First-principles data

Calculations on a (11-20) slab of rhombohedral Mn3Co3Si2 [No. 160] (5.9 Å film) with r²SCAN yield an average nearest-neighbour interatomic distance of 2.376 Å, a slab thickness between the outermost nuclei of 4.701 Å and a shortest interatomic contact of 2.325 Å.